Formula, Case, Theory, Remark, Areal density of contacts from the film's Sc to the electrode's Nb [per nm²], Shortest length of contacts from the film's Sc to the electrode's Nb [Å], Mean length of contacts from the film's Sc to the electrode's Nb [Å], Areal density of contacts from the film's Al to the electrode's Nb [per nm²], Shortest length of contacts from the film's Al to the electrode's Nb [Å], Mean length of contacts from the film's Al to the electrode's Nb [Å]
a shorted capacitor of wurtzite Al0.67Sc0.33N (0001) between Pt(111) electrodes, "8 cation planes thick, ordered alloy with zigzag chains of the rarer cation, fcc Pt strained to fit the film, abrupt single-domain model, with Nb in place of the metal of the electrode's first plane at its top interface, polarized toward the top interface, at the interface that the polarization points toward", r²SCAN+rVV10, not checked against measurements; an electrode reconstructed, 25.3, 2.91, 3.74, 21.7, 3.07, 3.10